| compound | space group | case | method | remark | result |
|---|---|---|---|---|---|
| fluorinated β-Ga2O3(010), with 11.6 F per nm² | - | reaction Ga* + 3 F* + 3 CF3COOH(g) → Ga vacancy + Ga(CF3COO)3(g) + 3 HF(g) at a top Ga atom (originally bonded to 3 F and 2 O), 1.37 nm² cell | r2SCAN+rVV10 | this method missed its lab check on which materials etch; the surface is metastable, as it has a lower form | energy of the overall reaction per atom removed 4.41 eV |
| amorphous ternary oxide containing gallium and zinc in a mole ratio of 5 to 1 | - | O atom (neighbours Ga at 1.78 Å (which has 4 O), Ga at 1.79 Å (5 O); 2.93 Å from the defect) at an O vacancy (charge 0; the missing O was bonded to 3 Ga; nearest metals Ga at 1.4 Å, Ga at 1.5 Å, Ga at 2.1 Å, Ga at 3.2 Å and Ga at 3.3 Å) | LAK with a full core hole on r2SCAN geometries | such values missed their lab check; a learned potential made the glass | O K-edge absorption onset shift relative to the same atom without the defect -1.48 eV; centre-of-gravity shift of the O K-edge absorption spectrum with respect to the same atom in the defect-free cell -0.19 eV |
| bixbyite In2O3 | - | Al dopant on an In site neighboring a Mo dopant on an In site, charge +2, spin 1/2, on the In site with 6 O at a mean 2.18 Å and the In site with 6 O at a mean 2.19 Å, about C1 symmetry, nucleus: O with 1 Mo at 1.94 Å and 3 In at 2.23 to 2.35 Å, 1.94 Å from the atom with the most spin | r2SCAN on HSE06 geometries | - | ¹⁷O quadrupole coupling constant 1.83 MHz; net spin within the atom's Voronoi cell 0.054 electrons |
| hydroxylated α-Al2O3(1-102) surface with 4.1 terminal and 4.1 bridging OH groups per nm² | - | surface Al atom (bonded to 5 O, and to F of the adsorbate; 1.6 Å below the adsorbate-free surface's top heavy atom) beside reacted HF (split into F (on Al) and H (on O)), θ = 0.82 nm⁻² | r2SCAN+rVV10 | other products may be lower | d_min(Al–O) 1.87 angstrom; longest Al-O bond distance 2.04 angstrom; distance from surface Al to the bonded F atom of the adsorbate 1.75 angstrom |
| O-deficient antipolar orthorhombic (Pbca) ZrO2 with 1.56% of the O sites vacant, uncompensated | - | epitaxially constrained to the polar phase's 0% biaxially strained (001) plane, in its own most stable orientation, Zr32O63 cell | DFT (LDA) | not checked against measurements | relative energy (polar Pca2_1 film = 0) -14.7 meV per formula unit |
| exit-channel complex of the gas-phase SnCl2 + Si2Cl6 → Sn(SiCl3)Cl + SiCl4 silylation | - | 2S+1 = 1 | ωB97X-D3(BJ) | - | Sn–Cl distance (bond broken in the reaction) 3.66 angstrom; MBO(Sn–Cl) for the bond broken during the reaction 0.04; interatomic distance for the Si–Si bond that undergoes cleavage 4.35 angstrom; Mayer BO for the Si-Si bond that undergoes cleavage 0.00; tin–silicon distance for the bond that the reaction forms 2.63 angstrom; Mayer bond order of the Sn–Si bond formed in the reaction 0.88 |
| 2H-WS2 | - | Au dopant on a W site | r2SCAN+rVV10 | - | gold Bader net charge at a total defect charge of +1 0.22 e |
| an extra Ga atom in amorphous ZrO2 | - | charge +3, mean over cells | DFT-r2SCAN | a learned potential made the glass | Bader charge of Ga at the transition state of migration 1.90 e; M_tot at the migration TS 0.0 μB; closest-atom distance from Ga in the transition-state configuration for migration 1.81 angstrom; E_strain(TS) of the amorphous host, migration 6.30 eV |
| bixbyite La2O3 | - | F dopant on an O site | DFT-HSE06 | a further charge may be stable; this method missed its lab check | highest stable charge state 1 e; q_min (lowest stable charge state) 0.00 e |
| OH on GaN(10-10) with every top Ga capped by one NH2 and every top N capped by one H | - | undissociated, 1.01 molecules/nm² | RPBE-D3//r2SCAN+rVV10 | not checked against measurements; at best metastable, as a reacted form is lower in r2SCAN+rVV10 | adsorbate binding energy E_b (more negative = stronger binding) -0.94 eV |
| HfZrO4 | Pc, monoclinic | La dopant on a Hf site, polar orthorhombic phase, Hf and Zr in alternate (001) planes, charge +2, spin 3/2, about C1 symmetry, nucleus: Zr with 7 O at 2.03 to 2.28 Å, 8.26 Å from the atom with the most spin | DD-PBE0 on HSE06 geometries | a lower, rearranged state exists; the defect's images may have set the spin's place; the isotropic part lacks core polarization | ⁹¹Zr dipolar hyperfine term T (A∥ = a_iso + 2T) -1.87 MHz |
| reaction TiI4(g) + 3/2 (CH3)3CNH2(g) → TiN(s) + CH3C(CH2)CH3(g) + 1/2 CH3C(CH3)NH(g) + 1/2 CH3I(g) + 7/2 HI(g) | - | - | r2SCAN+rVV10//rev-vdW-DF2 | this method missed its lab check, putting depositions too far uphill | ΔE_el for the reaction 3.13 eV; reaction Gibbs energy at 200 °C with all gaseous species at partial pressures of 1 bar 0.55 eV; reaction Gibbs energy at 300 °C with all gaseous species at partial pressures of 1 bar 0.13 eV; reaction Gibbs energy at 400 °C with all gaseous species at partial pressures of 1 bar -0.28 eV |